According to r2SCAN with spin–orbit coupling, AcFe2RhO6(O2) [P2/m] has an orbital contribution to the Fe magnetic moment with spins oriented along [1 −0.01 −0.62] of 0.027 μB, an orbital contribution to the Rh magnetic moment with spins oriented along [1 −0.01 −0.62] of -0.014 μB, an orbital contribution to the Fe magnetic moment with spins oriented along [0.01 1 0] of 0.024 μB and an orbital contribution to the Rh magnetic moment with spins oriented along [0.01 1 0] of 0.050 μB.

According to r2SCAN with spin–orbit coupling, GdSeCl [Pmmn, orthorhombic] has a mL(Gd) with spins along the c direction of 0.021 μB and an orbital contribution to the Gd magnetic moment with spins oriented along [1 0.62 0] of 0.019 μB.

At the r2SCAN with spin–orbit coupling level, FeZn₂ intermetallic [Cmcm, orthorhombic] shows an orbital moment μL of Fe for b-axis magnetisation of 0.053 μB and an orbital moment per Fe atom (M ∥ a) of 0.057 μB.

At the r2SCAN with spin–orbit coupling level, Mn5Co [C2/m] shows an orbital contribution to the Co magnetic moment with spins oriented along [0.01 0 1] of 0.055 μB.

According to r2SCAN with spin–orbit coupling, CaCrRhP2 [I-4m2] has an orbital contribution to the Cr magnetic moment with spins oriented along [1 0 0.37] of 0.000 μB and an orbital contribution to the Cr magnetic moment with spins oriented along [1 0 −0.45] of -0.003 μB.

At the r2SCAN with spin–orbit coupling level, FeRh₂Zn intermetallic [P4/mmm, tetragonal] shows a mL(Fe) with spins along the c direction of 0.065 μB, a mL(Rh) with spins along the c direction of 0.043 μB and an orbital moment per Fe atom (M ∥ a) of 0.053 μB.

At the r2SCAN with spin–orbit coupling level, La₂Ni₁₂Cu₅ intermetallic [R-3m, rhombohedral] shows a mL(La) with spins along the c direction of -0.009 μB and an orbital moment per La atom (M ∥ a) of -0.005 μB.

At the r2SCAN with spin–orbit coupling level, the barium cobalt zinc phosphide BaCoZnP [P4/nmm, tetragonal] shows an orbital moment per Co atom (M ∥ a) of 0.007 μB.

According to r2SCAN with spin–orbit coupling, CrPd₂Pt₅ intermetallic [I4/mmm, tetragonal] has a Pd orbital moment for magnetization along [110] of 0.001 μB and a mL(Pd) with spins along the c direction of 0.004 μB.

At the r2SCAN with spin–orbit coupling level, Ni₄RhPt₄ intermetallic [I4/mmm, tetragonal] shows a mL(Ni) with spins along the c direction of 0.038 μB, a mL(Rh) with spins along the c direction of 0.057 μB, a mL(Pt) with spins along the c direction of 0.111 μB, an orbital moment per Ni atom (M ∥ a) of 0.016 μB, an orbital moment per Rh atom (M ∥ a) of 0.097 μB and an orbital moment per Pt atom (M ∥ a) of 0.113 μB.

According to r2SCAN with spin–orbit coupling, V₂Rh₃In intermetallic [P4/mmm, tetragonal] has an orbital moment per V atom (M ∥ a) of 0.002 μB.

At the r2SCAN with spin–orbit coupling level, Cr₄GeAsN₂ [P-6m2, hexagonal] shows a mL(As) with spins along the c direction of 0.002 μB and an orbital moment per As atom (M ∥ a) of 0.001 μB.

At the r2SCAN with spin–orbit coupling level, Ta₆Fe₅Ru intermetallic [Cmmm, orthorhombic] shows an orbital moment μL of Ru for b-axis magnetisation of 0.009 μB.

At the r2SCAN with spin–orbit coupling level, the manganese ruthenium zinc phosphide Mn₃Ru₃ZnP₄ [P-6m2, hexagonal] shows a mL(Mn) with spins along the c direction of 0.020 μB and an orbital moment per Mn atom (M ∥ a) of 0.015 μB.

According to r2SCAN with spin–orbit coupling, the tantalum vanadium gold nitride TaV₂AuN [P4/mmm, tetragonal] has a V orbital moment for magnetization along [1 −1 0] of -0.039 μB.

At the r2SCAN with spin–orbit coupling level, FeCo2Pt8 [C2/m] shows an orbital contribution to the Fe magnetic moment with spins oriented along [0.43 0 1] of 0.068 μB, an orbital contribution to the Co magnetic moment with spins oriented along [0.43 0 1] of 0.088 μB, an orbital contribution to the Fe magnetic moment with spins oriented along [−0.45 0 1] of 0.070 μB and an orbital contribution to the Co magnetic moment with spins oriented along [−0.45 0 1] of 0.055 μB.

According to r2SCAN with spin–orbit coupling, the niobium manganese silicide Nb₂Mn₃Si [P6₃/mmc, hexagonal] has a mL(Mn) with spins along the c direction of 0.009 μB and an orbital moment per Mn atom (M ∥ a) of 0.008 μB.

According to r2SCAN with spin–orbit coupling, K2MnCl2F2 [I4/mmm] has a mL(Mn) with spins along the c direction of 0.002 μB and a Mn orbital moment for magnetization along [110] of 0.003 μB.

According to r2SCAN with spin–orbit coupling, the rubidium manganese tin chloride Rb₃Mn₂SnCl₉ [P-3m1, trigonal] has a mL(Mn) with spins along the c direction of 0.005 μB and an orbital moment per Mn atom (M ∥ a) of 0.005 μB.

According to r2SCAN with spin–orbit coupling, the sodium lithium manganese oxide Na₃LiMn₂O₆ [C2/m, monoclinic] has an orbital contribution to the Mn magnetic moment with spins oriented along [0.29 0 1] of -0.013 μB and an orbital moment per Mn atom (M ∥ a) of -0.014 μB.

At the r2SCAN with spin–orbit coupling level, FeCoZn intermetallic [I4mm, tetragonal] shows a mL(Fe) with spins along the c direction of 0.059 μB and an orbital moment per Fe atom (M ∥ a) of 0.068 μB.

At the r2SCAN with spin–orbit coupling level, the chromium tantalum sulfide CrTa₃S₆ [P6₃22, hexagonal] shows a mL(Cr) with spins along the c direction of 0.004 μB and an orbital moment per Cr atom (M ∥ a) of 0.014 μB.

According to r2SCAN with spin–orbit coupling, FeGaTeO₆ [P-31c, trigonal] has a mL(Fe) with spins along the c direction of 0.015 μB and a Fe orbital moment for magnetization along [1 −1 0] of 0.017 μB.

According to r2SCAN with spin–orbit coupling, the indium chromium sulfide In₃CrS₆ [R3, rhombohedral] has an orbital contribution to the Cr magnetic moment with spins oriented along [−0.10 1 0.14] of -0.019 μB and an orbital contribution to the Cr magnetic moment with spins oriented along [0.65 1 −0.64] of -0.019 μB.

At the r2SCAN with spin–orbit coupling level, Fe₄Ni₅Pt intermetallic [C2/m, monoclinic] shows an orbital contribution to the Pt magnetic moment with spins oriented along [−0.04 0 1] of 0.082 μB and an orbital moment μL of Pt for b-axis magnetisation of 0.086 μB.

According to r2SCAN with spin–orbit coupling, LaNi₃Pt₂ intermetallic [P6/mmm, hexagonal] has a mL(La) with spins along the c direction of -0.007 μB, an orbital moment per La atom (M ∥ a) of -0.004 μB and an orbital moment per Ni atom (M ∥ a) of 0.025 μB.

According to r2SCAN with spin–orbit coupling, Fe₂Ru₂Ir₅ intermetallic [C2/m, monoclinic] has an orbital contribution to the Fe magnetic moment with spins oriented along [−0.14 0 1] of 0.092 μB, an orbital contribution to the Ru magnetic moment with spins oriented along [−0.14 0 1] of 0.008 μB and an orbital moment μL of Ru for b-axis magnetisation of 0.018 μB.

According to r2SCAN with spin–orbit coupling, Ba₃MnNb₂O₉ (barium manganese niobate) [P-3m1, trigonal] has an orbital moment per Mn atom (M ∥ a) of 0.003 μB and an orbital contribution to the Mn magnetic moment with spins oriented along [−0.10 −0.20 1] of 0.003 μB.

At the r2SCAN with spin–orbit coupling level, FeNi3Pd [P-1] shows an orbital contribution to the Fe magnetic moment with spins oriented along [1 −0.78 −0.78] of 0.057 μB and an orbital contribution to the Fe magnetic moment with spins oriented along [1 0.40 0.07] of 0.054 μB.

According to r2SCAN with spin–orbit coupling, Li₄MoBr₆F [F-43m, cubic] has a mL(Mo) with spins along the c direction of -0.019 μB and an orbital moment per Mo atom (M ∥ a) of -0.019 μB.

At the r2SCAN with spin–orbit coupling level, BaLa2MnSe5 [I4/mcm] shows a mL(Mn) with spins along the c direction of 0.013 μB and an orbital moment per Mn atom (M ∥ a) of 0.018 μB.

At the r2SCAN with spin–orbit coupling level, Ba2Mn2OSe2F2 [I4/mmm] shows a mL(Mn) with spins along the c direction of 0.004 μB and an orbital moment per Mn atom (M ∥ a) of 0.008 μB.